Calculated properties

At the r2SCAN ΔSCF level, an added Mg atom (bonded to 5 O at 2.01 to 2.20 Å; 3.0 Å into the orthorhombic Hf0.5Zr0.5O2 from the electrode's outer plane that the polarization points towards) at Mg on Hf's site (3.0 Å into the orthorhombic Hf0.5Zr0.5O2 from the electrode's outer plane that the polarization points towards) in a stack of o-Hf0.5Zr0.5O2 layer with TiN(111) contacts on both sides and a surplus of 5.6 O atoms per nm² (remark: atoms' shifts narrowly missed their lab check; one small model of the interface; the oxide has a head-to-head domain wall; the oxide's binding energies are probably too high) shows a Mg 2p core-electron binding energy (CEBE) from the Fermi level, with one-line calibration to experiment of 51.59 eV.